Calculated properties

| crystal | symmetry | method | result |
|---|---|---|---|
| Mg3Hf2ZrN6 | C2/m | r²SCAN | rms displacement u_rms of Zr along [100] at T = 298 K 0.052 Å; rms displacement of Zr along the b axis at 298 K 0.052 Å; rms vibrational amplitude of zirconium in the c direction at 298 K 0.061 Å; rms displacement u_rms of N along [100] at T = 298 K 0.061 Å; rms displacement of N along the b axis at 298 K 0.061 Å; rms vibrational amplitude of nitrogen in the c direction at 298 K 0.062 Å |
| La3AgSnSe7 | P6_3 | r²SCAN | rms deviation of selenium atoms from their equilibrium positions along one axis at 0 K 4.4 pm; rms deviation of selenium atoms from their equilibrium positions along one axis at 300 K 9.8 pm; rms deviation of silver atoms from their equilibrium positions along one axis at 0 K 4.7 pm; rms deviation of silver atoms from their equilibrium positions along one axis at 300 K 13.2 pm; rms deviation of tin atoms from their equilibrium positions along one axis at 0 K 3.9 pm; rms deviation of tin atoms from their equilibrium positions along one axis at 300 K 9.9 pm |